r²SCAN gives a Ti-on-Al substitution (TiAl) in wurtzite AlN (P63mc) (uncharged, spin magnetic moment 1 μB) a smallest eigenvalue of the on-site force-constant matrix of Ti of 13.3 eV/Å², an on-site IFC of Ti (intermediate axis) of 14.0 eV/Å² and a Ti self-force constant along the stiffest principal axis of 26.8 eV/Å².

r²SCAN predicts that a Ti-on-Sn substitution (TiSn) in cassiterite (SnO2) (uncharged) has a smallest eigenvalue of the on-site force-constant matrix of Ti of 14.5 eV/Å², an on-site IFC of Ti (intermediate axis) of 16.1 eV/Å² and a Ti self-force constant along the stiffest principal axis of 23.1 eV/Å².

PBEsol predicts that Ti on In's site in bixbyite In2O3 (Ia-3) (C2-symmetric In site, charge +1) has a smallest eigenvalue of the on-site force-constant matrix of Ti of 17.2 eV/Å², an on-site IFC of Ti (intermediate axis) of 18.3 eV/Å² and a Ti self-force constant along the stiffest principal axis of 18.5 eV/Å².

r²SCAN gives a Ti-on-In substitution (TiIn) in zinc-blende InAs (defect charge of +1) (remark: the host's gap nearly or wholly closes in this functional) a direction-independent on-site spring constant k of titanium of 11.1 eV/Å².

PBEsol predicts that Ti on a lattice site (TiGe) in alpha-Ge (uncharged) (remark: from a small supercell, whose images affect the defect strongly; the host's gap nearly or wholly closes in this functional) has a direction-independent on-site spring constant k of titanium of 10.3 eV/Å².

HSE06 predicts that a Ti-on-Al substitution (TiAl) in zinc-blende AlP (F-43m) (defect charge of +1) has a direction-independent on-site spring constant k of titanium of 13.8 eV/Å².

HSE06 predicts that a Ti-on-Hf substitution (TiHf) in monoclinic HfO2 (P21/c) (uncharged) has a smallest eigenvalue of the on-site force-constant matrix of Ti of 17.7 eV/Å², an on-site IFC of Ti (intermediate axis) of 19.3 eV/Å² and a Ti self-force constant along the stiffest principal axis of 21.3 eV/Å².

r²SCAN gives a Ti-on-B substitution (TiB) in cubic BAs (q = 0, S = 1/2, Ti displaced from the lattice site, akin to an interstitial–vacancy complex) (remark: rough, as its electronic state depends on the k-points) a smallest eigenvalue of the on-site force-constant matrix of Ti of 16.9 eV/Å², an on-site IFC of Ti (intermediate axis) of 19.5 eV/Å² and a Ti self-force constant along the stiffest principal axis of 23.4 eV/Å².